DFT results

- amorphous Ga-Zn-O with Ga:Zn = 1:2, O atom (bonded to 1 Ga and 3 Zn; 2.82 Å from the defect) (the higher in coupling of 2 such) at an O vacancy (charge 0; the missing O was bonded to 4 Zn; nearest metals Zn at 1.5 Å, Zn at 1.6 Å, Zn at 1.9 Å, Zn at 2.2 Å and Zn at 3.1 Å): HSE06 on r2SCAN geometries (remark: such values missed their lab check; a learned potential made the glass) ¹⁷O C_Q 2.34 MHz
- Si dangling bond (backed by three C) with added O near the interface of nitrided SiO2 on the polar faces of 4H-SiC, 0.7 Å into the 4H-SiC from interface 1, the Si face, (0001), of 4H-SiC against nitrided SiO2: TASK (remark: one site in one model; one charge is only metastable; a lower structure may be missing; the passivant also bonds to other atoms; the same calculation in HSE06 missed its lab check) 0/-1 trap level above the valence band edge of 4H-SiC -0.89 eV
- reaction of H3PO4 with Ge(SiH3)3–OH (model compound for SiGe) that cleaves the Ge–O linkage in aqueous solution, 3 further explicit waters, etchant at 1 mol/L, an alternative to the lowest path found, associative path: ωB97M-V/SMD//B3LYP-D4 (remark: this method missed its lab check; rough, as a constrained structure stands in for a saddle) maximum Gibbs energy rise from the reactants or any minimum to a later transition state at 25 °C 50.4 kJ mol⁻¹
- alpha-AlF3 (01-12), 6-fold coordinated site, reaction Al(OH)* + F* + H2O(g) → Al(OH)2* + HF(g) at a top Al atom (originally bonded to 6 F), 1.92 nm² cell: HSE06-D3(BJ)//r2SCAN+rVV10 (remark: not checked against measurements) ligand-uptake reaction energy 0.10 eV